First-principles data

According to r²SCAN, C on O's site next to interstitial Li in α-quartz SiO2 (P3221) (charge 0, C1 symmetry, atom: the defect's C, with 3 Si as neighbours) (remark: further local modes may be missing) has a largest eigenvalue of the on-site force-constant matrix (all other atoms held fixed) of 35.5 eV/Å², a self-force constant along the middle principal axis with the rest of the lattice frozen of 29.4 eV/Å² and an on-site force constant along the softest direction (all other atoms fixed) of 9.06 eV/Å².